formula, symmetry, theory, remark, magnetic moment [μB/atom]
W4LaO12, "Im-3m, No. 229", PBEsol, -, 0.0
spinel tin nitride, -, r2SCAN+rVV10, -, 0.0
Sn4Cu4Nd3, "Immm, No. 71", r2SCAN, 4f moments left out, 0.0
Ag4Hg3Sn2Se9, Cm, r2SCAN+rVV10, -, 0.0
FeCaBaN2, "C2/m, No. 12", r2SCAN, -, 0.0
AgBa4, "P4/nbm, No. 125", r2SCAN, -, 0.0
NaAgTe, Pnma, r2SCAN+rVV10, -, 0.0
Cu3PSe3S, "Cm, No. 8", r2SCAN, -, 0.0